Calculated properties

With r²SCAN+rVV10, we obtain for polar orthorhombic (Pca21) Hf0.5Zr0.5O2 with Y on 12.5% of the cation sites and compensating vacancies on 3.12% of the O sites ((001) film at -2% biaxial strain, one quasi-random Hf14Zr14Y4O62 cell, uniform polarization reversal through the tetragonal structure) (remark: not checked against measurements; the reversed state isn't stable) a barrier to reach the tetragonal phase of 14.8 meV per formula unit.